Computed values

ωB97M-V//r²SCAN+rVV10 gives the reaction O-HfCl3* + MeOH → O-HfCl2(OMe)* + HCl (co-reactant's ligand exchange; following O-H* + HfCl4 → O-HfCl3* + HCl; the grafted Hf is bonded to one O and one OH of the surface) on α-cristobalite SiO2(101) with 4.9 Q3 silanols (single Si-OH) per nm² (1.63 nm² cell) (remark: r2SCAN+rVV10 missed its lab check on barriers) an activation energy from the adsorbed state of 1.22 eV, an energy of the transition state above the separated reactants of 0.02 eV, an E_b,rev referenced to the adsorbed products of 0.12 eV and a ΔE‡_overall, largest rise from any state to a subsequent one, desorption step included of 1.36 eV.
HSE06-D3(BJ)//r²SCAN+rVV10 gives the etch step (*Si)2(*SiCl)Si• + CF4(g) → (*Si)2(*SiCl)SiF + CF3(g) (the dangling bond taking F from CF4) on (2×1)-reconstructed Si(100) surface with each dimer atom capped by a single Cl (1.18 nm² cell) (remark: this method missed its lab check on barriers; semilocal DFT tends to lower or remove radicals' barriers) an activation energy from the adsorbed state of 1.43 eV, a ΔE_TS vs. isolated reactants of 1.30 eV, a reverse activation barrier with respect to the adsorbed final state of 1.51 eV and a ΔE_overall (maximum of later-state minus earlier-state energy, incl. desorption) of 1.43 eV.